Computed values

crystal, symmetry, method, computed band gap [eV]
cubic SnLuLi, F4̄3m, r²SCAN, 1.0